Computed values

According to r2SCAN, an O atom (bonded to 2 In and 1 Ga; 3.00 Å from the defect) at interstitial H (charge -1; as H on metal; nearest metals Zn at 1.6 Å, In at 2.3 Å, In at 2.6 Å, Zn at 3.7 Å and Ga at 3.7 Å) in amorphous In-Ga-Zn-O (In:Ga:Zn = 3:1:1) (remark: such values missed their lab check; a learned potential made the glass; usually not the lowest form at this charge; includes a lasting rearrangement of the glass) has a quadrupole coupling C_Q of ¹⁷O of 4.48 MHz and a field-gradient asymmetry η of 0.84.
At the HSE06 on r²SCAN geometries level, an O atom (bonded to 2 In and 1 Ga; 2.18 Å from the defect) at interstitial H (charge +1; as a hydroxyl; nearest metals Ga at 2.4 Å, Ga at 2.5 Å, Ga at 2.9 Å, Ga at 2.9 Å and In at 3.4 Å) in amorphous In-Ga-Zn oxide (In:Ga:Zn = 2:3:1) (remark: such values missed their lab check; a learned potential made the glass) shows a quadrupole coupling C_Q of ¹⁷O of 3.67 MHz.
At the HSE06 on r²SCAN geometries level, an O atom (bonded to 4 In; 3.76 Å from the defect) at an O vacancy (charge +2; the missing O was bonded to 3 In and 1 Zn; nearest metals In at 2.0 Å, Zn at 2.4 Å, In at 2.5 Å, In at 2.6 Å and Zn at 3.2 Å) in amorphous In-Zn-O with In:Zn = 2:1 (remark: such values missed their lab check; a learned potential made the glass) shows a quadrupole coupling C_Q of ¹⁷O of 2.61 MHz.
According to LAK on r²SCAN geometries, an O atom (bonded to 4 Ga at 1.95 to 2.10 Å) in amorphous Ga2O3 (defect-free, quenched sample 7) (remark: such values missed their lab check; a learned potential made the glass) has a quadrupole coupling C_Q of ¹⁷O of 1.51 MHz.
According to LAK on r²SCAN geometries, an O atom (bonded to 3 Ga; to 2 Ga and 1 Zn without the defect; 2.90 Å from the defect) at an O vacancy holding one H (charge +1; as H on metal; the missing O was bonded to 3 Ga; nearest metals Ga at 1.6 Å, Ga at 2.2 Å, Ga at 2.7 Å, Zn at 3.2 Å and Ga at 3.5 Å) in amorphous Ga-Zn-O with Ga:Zn = 2:1 (remark: such values missed their lab check; a learned potential made the glass) has a quadrupole coupling C_Q of ¹⁷O of 4.84 MHz.
At the HSE06 on r²SCAN geometries level, an O atom (bonded to 2 In and 1 Ga; 2.77 Å from the defect) at an O vacancy holding one H (charge -1; as H on metal; the missing O was bonded to 2 In and 1 Ga; nearest metals Ga at 1.6 Å, In at 2.4 Å, In at 2.5 Å, Ga at 3.2 Å and Ga at 3.4 Å) in amorphous In-Ga-O with In:Ga = 1:2 (remark: such values missed their lab check; a learned potential made the glass; metals trap two of the electrons, and in HSE06 such forms are almost never as stable as charge +1; includes a lasting rearrangement of the glass) shows a quadrupole coupling C_Q of ¹⁷O of 5.38 MHz.
At the r2SCAN level, an O atom (bonded to 1 In and 3 Zn; 3.12 Å from the defect) at an O vacancy holding one H (charge +1; as H on metal; the missing O was bonded to 2 In and 2 Zn; nearest metals Zn at 2.0 Å, Zn at 2.0 Å, In at 2.2 Å, In at 2.9 Å and Zn at 3.2 Å) in amorphous In-Zn-O with In:Zn = 1:5 (remark: such values missed their lab check; a learned potential made the glass) shows a quadrupole coupling C_Q of ¹⁷O of 1.93 MHz and a field-gradient asymmetry η of 0.34.
According to LAK on r²SCAN geometries, an O atom (bonded to 1 In, 1 Ga and 1 Zn; to 1 In, 1 Ga and 2 Zn without the defect; 2.48 Å from the defect) at an O vacancy (charge 0; the missing O was bonded to 2 In and 2 Zn; nearest metals Zn at 1.4 Å, In at 1.8 Å, Zn at 2.3 Å, In at 3.1 Å and Zn at 3.2 Å) in amorphous In-Ga-Zn oxide (In:Ga:Zn = 1:3:2) (remark: such values missed their lab check; a learned potential made the glass; the sign means little, as η is near 1) has a quadrupole coupling C_Q of ¹⁷O of -3.70 MHz.
According to LAK on r²SCAN geometries, an O atom (bonded to 1 Ga and 3 Zn; 3.11 Å from the defect) at an O vacancy holding one H (charge -1; as H on metal; the missing O was bonded to 4 Zn; nearest metals Zn at 1.8 Å, Zn at 1.8 Å, Zn at 2.0 Å, Zn at 2.2 Å and Ga at 3.1 Å) in amorphous Ga-Zn oxide (Ga:Zn = 1:2) (remark: such values missed their lab check; a learned potential made the glass; it may ionize in a larger cell; metals trap two of the electrons, and in HSE06 such forms are almost never as stable as charge +1) has a quadrupole coupling C_Q of ¹⁷O of 3.86 MHz.
According to r²SCAN with semicore states, an O atom (bonded to 4 In at 2.15 to 2.24 Å) in In₂O₃ in the amorphous state (defect-free, melt-quenched sample 6) (remark: such values missed their lab check; a learned potential made the glass; the sign means little, as η is near 1) has a quadrupole coupling C_Q of ¹⁷O of -1.82 MHz.
According to LAK on r²SCAN geometries, an O atom (bonded to 1 In and 2 Ga at 1.84 to 2.21 Å) in amorphous In-Ga oxide (In:Ga = 1:5) (defect-free, quenched sample 6) (remark: such values missed their lab check; a learned potential made the glass) has a quadrupole coupling C_Q of ¹⁷O of 5.98 MHz.
According to LAK on r²SCAN geometries, an O atom (bonded to 2 Ga and 2 Zn at 1.89 to 2.04 Å) in amorphous In-Ga-Zn-O (In:Ga:Zn = 1:2:1) (defect-free, melt-quenched sample 5) (remark: such values missed their lab check; a learned potential made the glass) has a quadrupole coupling C_Q of ¹⁷O of -1.80 MHz.
According to HSE06 on r²SCAN geometries, an O atom (bonded to 3 In; 2.98 Å from the defect) at an O vacancy with one H 2.0 Å away (charge -1; as H on metal; the missing O was bonded to 1 In, 1 Ga and 1 Zn; the metals nearest to the vacant site are Zn at 1.6 Å, Ga at 1.7 Å, In at 2.3 Å, Zn at 3.4 Å and In at 3.4 Å) in amorphous In-Ga-Zn-O (In:Ga:Zn = 5:1:6) (remark: such values missed their lab check; a learned potential made the glass; it may ionize in a larger cell; metals trap two of the electrons, and in HSE06 such forms are almost never as stable as charge +1; the sign means little, as η is near 1) has a quadrupole coupling C_Q of ¹⁷O of 3.66 MHz.
At the r2SCAN level, an O atom (bonded to 3 In and 1 Ga; 3.84 Å from the defect) at an O vacancy holding two H (charge 0; as two H on metals; the missing O was bonded to 2 In and 2 Ga; nearest metals In at 1.9 Å, Ga at 2.1 Å, In at 2.1 Å, Ga at 2.9 Å and Ga at 3.4 Å) in amorphous In-Ga-O with In:Ga = 2:1 (remark: such values missed their lab check; a learned potential made the glass; includes a lasting rearrangement of the glass) shows a quadrupole coupling C_Q of ¹⁷O of -2.55 MHz and a field-gradient asymmetry η of 0.51.
At the r2SCAN level, an O atom (bonded to 3 In; 3.23 Å from the defect) at an O vacancy holding one H (charge -1; as H on metal; the missing O was bonded to 3 In and 1 Ga; nearest metals Ga at 1.9 Å, In at 2.4 Å, In at 2.6 Å, In at 2.7 Å and In at 3.1 Å) in amorphous In-Ga-O with In:Ga = 1:1 (remark: such values missed their lab check; a learned potential made the glass; it may ionize in a larger cell; metals trap two of the electrons, and in HSE06 such forms are almost never as stable as charge +1; includes a lasting rearrangement of the glass) shows a quadrupole coupling C_Q of ¹⁷O of 4.75 MHz and a field-gradient asymmetry η of 0.81.
According to LAK on r²SCAN geometries, an O atom (bonded to 2 Ga and 1 Zn at 1.82 to 2.06 Å) (the lower in coupling of 2 such) in amorphous Ga-Zn oxide (Ga:Zn = 5:1) (defect-free, quenched sample 4) (remark: such values missed their lab check; a learned potential made the glass) has a quadrupole coupling C_Q of ¹⁷O of -3.19 MHz.
At the LAK on r²SCAN geometries level, an O atom (bonded to 1 In and 3 Zn; 2.72 Å from the defect) at an O vacancy holding two H (charge 0; as two H on metals; the missing O was bonded to 1 In and 3 Zn; nearest metals Zn at 1.9 Å, Zn at 2.0 Å, In at 2.1 Å, Zn at 2.7 Å and Zn at 2.9 Å) in amorphous In-Zn-O with In:Zn = 1:2 (remark: such values missed their lab check; a learned potential made the glass) shows a quadrupole coupling C_Q of ¹⁷O of -3.04 MHz.
At the r2SCAN level, an O atom (bonded to 1 In, 2 Ga and 1 Zn; 2.54 Å from the defect) at interstitial H (charge -1; as H on metal; nearest metals Ga at 1.6 Å, Ga at 1.6 Å, Ga at 2.5 Å, Ga at 3.1 Å and Ga at 3.3 Å) in amorphous In-Ga-Zn oxide (In:Ga:Zn = 1:4:1) (remark: such values missed their lab check; a learned potential made the glass; usually not the lowest form at this charge; includes a lasting rearrangement of the glass) shows a quadrupole coupling C_Q of ¹⁷O of -2.72 MHz and a field-gradient asymmetry η of 0.28.
According to r²SCAN with semicore states, an O atom (bonded to 3 In at 2.06 to 2.13 Å) in amorphous In-Ga-Zn-O (In:Ga:Zn = 3:2:1) (defect-free, melt-quenched sample 6) (remark: such values missed their lab check; a learned potential made the glass) has a quadrupole coupling C_Q of ¹⁷O of 5.50 MHz.
According to HSE06 on r²SCAN geometries, an O atom (bonded to 3 In and 1 Ga; 2.74 Å from the defect) at interstitial H (charge -1; as a hydroxyl; nearest metals Ga at 2.3 Å, Ga at 2.4 Å, In at 2.8 Å, In at 3.0 Å and In at 3.1 Å) in amorphous In-Ga-O with In:Ga = 3:1 (remark: such values missed their lab check; a learned potential made the glass; it may ionize in a larger cell; metals trap two of the electrons, and in HSE06 such forms are almost never as stable as charge +1) has a quadrupole coupling C_Q of ¹⁷O of 3.59 MHz.
According to r²SCAN with semicore states, an O atom (bonded to 1 Ga and 2 Zn at 1.80 to 1.99 Å) in amorphous In-Ga-Zn oxide (In:Ga:Zn = 1:1:2) (defect-free, quenched sample 8) (remark: such values missed their lab check; a learned potential made the glass) has a quadrupole coupling C_Q of ¹⁷O of -3.72 MHz.
According to LAK on r²SCAN geometries, an O atom (bonded to 4 In; 3.44 Å from the defect) at interstitial H (charge -1; as a hydroxyl; nearest metals Zn at 2.6 Å, In at 2.6 Å, In at 2.7 Å, In at 2.8 Å and In at 2.8 Å) in amorphous In-Zn-O with In:Zn = 5:1 (remark: such values missed their lab check; a learned potential made the glass; it may ionize in a larger cell; metals trap two of the electrons, and in HSE06 such forms are almost never as stable as charge +1; includes a lasting rearrangement of the glass) has a quadrupole coupling C_Q of ¹⁷O of -3.84 MHz.
According to HSE06 on r²SCAN geometries, an O atom (bonded to 3 In and 1 Ga; 3.10 Å from the defect) at an O vacancy with one H 2.5 Å away (charge -1; as H on metal; the missing O was bonded to 4 In; the metals nearest to the vacant site are In at 1.9 Å, In at 2.0 Å, In at 2.5 Å, In at 2.7 Å and Ga at 3.6 Å) in low-density amorphous InGaZnO₄ (5.53 g/cm³) (remark: such values missed their lab check; a learned potential made the glass; metals trap two of the electrons, and in HSE06 such forms are almost never as stable as charge +1; includes a lasting rearrangement of the glass; the sign means little, as η is near 1) has a quadrupole coupling C_Q of ¹⁷O of -2.19 MHz.
According to r2SCAN, an O atom (bonded to 2 In and 2 Zn; 3.21 Å from the defect) at an O vacancy with one H 4.6 Å away (charge -1; as H on metal; the missing O was bonded to 3 In and 1 Zn; the metals nearest to the vacant site are In at 1.7 Å, In at 2.3 Å, In at 2.5 Å, In at 2.5 Å and Zn at 3.5 Å) in amorphous In-Zn oxide (In:Zn = 1:1) (remark: such values missed their lab check; a learned potential made the glass; it may ionize in a larger cell; metals trap two of the electrons, and in HSE06 such forms are almost never as stable as charge +1; the sign means little, as η is near 1) has a quadrupole coupling C_Q of ¹⁷O of 1.28 MHz and a field-gradient asymmetry η of 0.97.